DFT results

Q: What does r2SCAN give for ZnAl₂S₄ (space group Fd3̄m, cubic)?
A: The total magnetic moment per atom is 0.00 μ_B/atom.

Task: estimate the r2SCAN result for Cu₃Ni₄ScO₁₂ (space group Im3̄, cubic).
Answer: G-modulus 97 GPa and Young's modulus (Y) 255 GPa

Q: What does revTPSS give for Ti₃Mn₂Ag (space group P4/mmm, tetragonal)?
A: The total magnetic moment per atom is 0.00 μ_B/atom.

Task: estimate the r²SCAN+rVV10 result for Rb3DyO3 (space group C2/m) (remark: 4f moments left out).
Answer: total magnetic moment per atom 0.00 μ_B/atom